According to r2SCAN+D3(BJ)-ATM, a (100)-oriented InZn3Ca4 surface [No. 139] (7.8 Å thick film) has a work function Φ of 3.29 eV.
At the r²SCAN level, a neutral Al vacancy (site 2 of 3) in Sr2MgAu3Al4 [P-4m2] (30-atom cell) shows an average displacement of first-nearest-neighbor atoms away from the defect site of 0.038 Å and a maximum atomic displacement in the host lattice of 0.188 Å.